Co2AlSi2 (P-3m1) by MS-PBEl => calculated VBM–CBM gap 0.00 eV
monoclinic InGaPSb (Cc, no. 9) by hybrid DFT (HSE06) => highest Γ-point phonon frequency of the simulation cell 348.3 1/cm, enthalpy of mixing ΔH_mix from the I-42d end members In2PSb and Ga2PSb 8.122 meV/atom